r2SCAN+U gives orthorhombic ZnAlCrO<sub>4</sub> in Imma (temp. 600 K) a frequency below which phonons contribute 50% of κ<sub>L</sub> in 100 nm grains of 119 cm⁻¹ and a frequency below which phonons contribute 90% of κ<sub>L</sub> in 100 nm grains of 318 cm⁻¹.
HSE06+SOC predicts that tetragonal Ag<sub>2</sub>ZnSiTe<sub>4</sub> in I-4 has an intrinsic carrier conc. (T = 900 K) of 6.4e+15 per cm³.
r²SCAN predicts that monoclinic Al<sub>3</sub>O<sub>4</sub>F in Cc (temp. 600 K) has a cubic force at classical thermal amplitudes (% of harmonic) of 15, a 4ph percentage of the scattering rate of heat-carrying modes of 10 and a 100 × κ<sub>C</sub>/(κ<sub>P</sub> + κ<sub>C</sub>) of 21.
r²SCAN gives MgZn2O3 in Cc (remark: signs depend on the cell's orientation) a piezoelectric modulus d<sub>31</sub> of 3.2 pC/N, a piezoelectric modulus d<sub>32</sub> of 3.2 pC/N, a piezoelectric modulus d<sub>33</sub> of -6.3 pC/N and a piezoelectric modulus d<sub>35</sub> of 0.1 pC/N.
HSE06+SOC gives orthorhombic Ag<sub>2</sub>TeS in Cmc2<sub>1</sub> an undoped c-axis Seebeck coefficient at room temperature of -89 μV K⁻¹, an undoped c-axis Seebeck coefficient at 600 K of -133 μV K⁻¹ and an undoped c-axis Seebeck coefficient at 900 K of -152 μV K⁻¹.
r²SCAN gives tetragonal Ba<sub>2</sub>Mn<sub>3</sub>As<sub>2</sub>O<sub>2</sub> in I4/mmm a Ba RMS displacement per axis at 298 K of 0.087 angstrom, a Mn RMS displacement per axis at 298 K of 0.094 angstrom, an As RMS displacement per axis at 298 K of 0.088 angstrom and an O RMS displacement per axis at 298 K of 0.099 angstrom.
r2SCAN+rVV10 and r2SCAN gives monoclinic LiGaBr<sub>3</sub> in P2<sub>1</sub>/m a band center of the strongest IR absorption of 201 cm⁻¹, an infrared intensity I<sub>IR</sub> of the strongest IR-active phonon of 175 km/mol, a total intensity of the IR-active modes of 1026 km/mol and a highest LO frequency of the IR-active modes of 317 cm⁻¹.
r²SCAN gives cubic LiRhO<sub>2</sub> an effective LO phonon energy ħω_LO of 54 meV.
r2SCAN+SOC gives free holes in tetragonal Bi<sub>2</sub>OS<sub>2</sub> in P4/nmm (remark: The undoped crystal's own electrons and holes change the coefficient by 10 μV/K or more up to 10¹⁸ per cm³ at 600 K and up to 10¹⁹ at 900 K, and the second set's often at heavier doping and lower temperature too. Those values, of which some even have their sign reversed, hang on the gap, and on giving electrons and holes the same relaxation time. r2SCAN usually makes a gap too narrow. HSE06 gives these bands a gap of 0.64 eV) a thermopower S with 1e+18 carriers/cm³ at 600 K of 262 μV K⁻¹, a thermopower S with 1e+19 carriers/cm³ at 600 K of 346 μV K⁻¹, a thermopower S with 1e+20 carriers/cm³ at 600 K of 156 μV K⁻¹ and a thermopower S with 1e+21 carriers/cm³ at 600 K of 44 μV K⁻¹.
r2SCAN+SOC predicts that orthorhombic LuTe<sub>3</sub> in Cmcm (remark: The undoped crystal's own electrons and holes change the coefficient by 10 μV/K or more up to 10²⁰ per cm³ at 300 K, up to 10²¹ at 600 K and up to 10²¹ at 900 K, and the second set's often at heavier doping and lower temperature too. Those values, of which some even have their sign reversed, hang on the overlap, and on giving electrons and holes the same relaxation time. r2SCAN can close a real gap) has a S (undoped, 300 K) of -4 μV K⁻¹, a S (undoped, 600 K) of -7 μV K⁻¹ and a S (undoped, 900 K) of -10 μV K⁻¹.
r2SCAN+U gives hexagonal Ba<sub>2</sub>FeNbO<sub>6</sub> in P6<sub>3</sub>/mmc (temp. 300 K) a κ<sub>L</sub> along a in a single 100 nm grain of 2.5 W/mK, a κ<sub>L</sub> along b in a single 100 nm grain of 2.5 W/mK and an intragranular κ<sub>lat</sub> along the c axis (grain size 100 nm) of 2.1 W/mK.
r2SCAN+rVV10 gives tetragonal AgGaSnS<sub>4</sub> in I-4 (temp. 300 K) a phonon frequency below which 50% of the heat is carried of 31 cm⁻¹ and a phonon frequency below which 90% of the heat is carried of 78 cm⁻¹.